DFT results

When Ir3Mg2Si in P63/mmc, no. 194 is calculated with isotropic Eliashberg theory in PBEsol, the superconducting temperature by isotropic Eliashberg theory is 8.7 K.
We ran isotropic Eliashberg theory in r2SCAN on SnAl3Dy2La10 in Pm, no. 6 and found that its superconducting temperature by isotropic Eliashberg theory is 7.9 K.